Simulation summary

formula & space group & method & 450 nm reflectance [%] & 550 nm reflectance [%] & 633 nm reflectance [%] & 650 nm reflectance [%] \\
\hline
CaMg3Ga4 & P4/mmm, tetragonal & r2SCAN & 63 & 79 & 87 & 88 \\
Y4C2TeSe & P-6m2, hexagonal & r2SCAN & 30 & 35 & 34 & 34 \\